First-principles data

β-silicon nitride, complex formed by a N vacancy defect and the H interstitial (Vac_N–H_i), charge -3, spin 1/2, on the N site with 3 Si at a mean 1.74 Å, about Cs symmetry, nucleus: H with 1 Si at 1.57 Å, part of the defect, 1.57 Å from the atom with the most spin | PBEsol on HSE06 geometries | ¹H Fermi contact coupling -9.14 MHz | axial component b of the ¹H hyperfine tensor (with A∥ = a + 2b) 3.07 MHz | Voronoi spin population of the atom 0.017 electrons
silicon-I, complex formed by a substitutional Zn impurity and the H interstitial (Zn_Si–H_i), charge 0, spin 1/2, about C1 symmetry, nucleus: H with 1 Si at 1.48 Å and 1 Zn at 1.75 Å, part of the defect, 3.23 Å from the atom with the most spin | DD-PBE0 on HSE06 geometries (remark: probably depends on the cell's size) | ¹H Fermi contact coupling -0.81 MHz | axial component b of the ¹H hyperfine tensor (with A∥ = a + 2b) -0.92 MHz | Voronoi spin population of the atom 0.010 electrons